| compound | case | functional | remark | net growth per cycle (GPC) of Ru at 100 °C [atoms/nm²] |
|---|---|---|---|---|
| Ru(C6H6)(CHD)/O2/H2 thermal ALD process for Ru on Ru(10-15) | doses: 10 Pa for 2 s then 100 Pa for 10 s then 100 Pa for 10 s, with 5 s purges, chd: 1,3-cyclohexadiene | a mean-field microkinetic model on RPBE//rev-vdW-DF2 (worse than guessing on published processes) | this model missed its lab check; every site acts as a step edge in the model; the precursor already loosens a ligand as it lands; the model has no sink for the precursor's carbon, so any that stays limits growth; unlimited, CVD-like growth from an endless supply of gas; may be a numerical spike | 35 |